Calculated properties

Q: What does SCAN give for a freestanding sheet of BiSbSeTe2 in P2_1/m (2 layers)?
A: The electron affinity is 4.47 eV.

Task: estimate the PBEsol+D3(BJ) result for Nowotny–Juza LiCdAs(1 1 0) (6.7 Å film).
Answer: electron affinity 3.85 eV

Task: estimate the r²SCAN+rVV10 result for a sheet of r-BN in R3m (1 layer).
Answer: electron affinity 0.86 eV
As measured, BN (cubic, F-43m) has an electron affinity of -0.3 eV.

Task: estimate the LDA result for a sheet of ScGe2SbSe5 in P3m1 (1 layer) (remark: doubtful).
Answer: electron affinity 4.43 eV

Q: What does vdW-DF-cx give for Ruddlesden-Popper barium orthostannate(0 0 1) in I4/mmm (6.6 Å film)?
A: The electron affinity is 0.84 eV.

Q: What does LDA give for the (11-20) surface of CdHgSSe in R3m (4.2 Å film)?
A: The electron affinity is 4.11 eV.

Task: estimate the r2SCAN result for β-silver telluride(0 1 0) in P2_1/c (6.6 Å film).
Answer: electron affinity 4.31 eV

Task: estimate the PBE result for the (110) surface of chalcopyrite CuInS2 in I-42d (5.9 Å film).
Answer: electron affinity 4.31 eV
In experiments on CuInS2 (chalcopyrite, I-42d), the electron affinity is 4.04 eV.

Task: estimate the PBE0@PBE result for beta-silicon nitride(0001) (4.4 Å film).
Answer: electron affinity 3.72 eV
Experimentally, Si3N4 (amorphous) has an electron affinity of 2 eV.

Task: estimate the PBE result for a freestanding sheet of Ge6TeS5.
Answer: electron affinity 3.34 eV

Q: What does r²SCAN+rVV10 give for a freestanding sheet of Ga2TeSe in R3m (2 layers) (remark: doubtful)?
A: The electron affinity is 4.42 eV.

Task: estimate the r2SCAN result for NbVO4(1 1 0) in I4_1md (4.7 Å film).
Answer: electron affinity 4.86 eV

Task: estimate the PBEsol result for ScZnAlO4(11-20) in R3m (4.9 Å film).
Answer: electron affinity 3.43 eV

Task: estimate the r²SCAN+rVV10 result for a freestanding sheet of rhombohedral chromium(III) chloride (1 layer).
Answer: electron affinity 4.89 eV

Q: What does r2SCAN give for β-germanium nitride(0001) (4.7 Å film)?
A: The electron affinity is 5.72 eV.

Task: estimate the WC result for a freestanding sheet of WMoSe4.
Answer: electron affinity 3.85 eV

Task: estimate the RPBE result for Sn2PbSeTe2(11-20) in P3m1 (4.4 Å film).
Answer: electron affinity 3.44 eV

Task: estimate the HSE06@PBE result for Li2HCl(10-10) in R-3m (6.7 Å film).
Answer: electron affinity 1.57 eV

Task: estimate the LDA result for germanium(1 0 1) in I4/mmm (10.3 Å film, hydrogen-capped).
Answer: electron affinity 4.03 eV

Task: estimate the SCAN result for theta-alumina(0 0 1) in C2/m (10.9 Å film).
Answer: electron affinity 3.50 eV
In experiments on Al2O3 (phase not stated), the electron affinity is 1.92 eV.

Q: What does PBEsol give for BSbO4(1 0 0) in I-4 (7.2 Å film)?
A: The electron affinity is 3.94 eV.

Task: estimate the rSCAN result for a freestanding sheet of ScAsSeTe2 (remark: doubtful).
Answer: electron affinity 5.35 eV

Task: estimate the PBE result for hexagonal cadmium sulfide(11-20) (8.4 Å film).
Answer: electron affinity 4.28 eV
Experiment gives CdS (P63mc) an electron affinity of 4.5 eV (approximate value).

Task: estimate the r²SCAN+D3(BJ) result for a freestanding sheet of SiH in P-3m1 (1 layer).
Answer: electron affinity 2.83 eV